B4OsRu(110) surface (space group Pmm2, No. 25), 7.3 Å film by PET-OMat-S (machine-learned potential) => E_surf 1.79 J m-2
AsGaInSb(11-20) surface (space group P3m1, No. 156), 4.4 Å film by PET-OMat-S (machine-learned potential) => E_surf 0.25 J m-2
PbTh(11-20) surface (space group R-3m, No. 166), 8.7 Å film by MACE-MPA-0 (machine-learned potential) => E_surf 0.85 J m-2
AsBeLi(100) surface (space group P4/nmm, No. 129), 9.4 Å film by r2SCAN+D3(BJ) (remark: doubtful: it includes the strain energy of another functional's geometry) => E_surf 0.87 J m-2
N3V2(10-10) surface (space group P-3m1, No. 164), 4.8 Å film by DFT (r2SCAN) (remark: doubtful: it includes the strain energy of another functional's geometry) => E_surf 2.18 J m-2
As3Ga2In(110) surface (space group Cmc2_1, No. 36), 4.0 Å film by PBE+D3(BJ) (remark: doubtful: it includes the strain energy of another functional's geometry) => E_surf 0.59 J m-2
Ti2Mo2CN (space group I-4m2), (100) surface, 6.3 Å film by DFT (PBEsol) => E_surf 2.22 J m-2
rhombohedral bismuth(0001) surface, 7.8 Å film by DFT (PBEsol) => E_surf 0.27 J m-2; vs measured: Bi (phase not stated): mean surface energy 0.55 J/m² (523 K, approximate value)